{"formula": "B1 K1 O7 P2", "sg": "P-1", "xc": "HSE", "calculated energy gap [eV]": 7.94}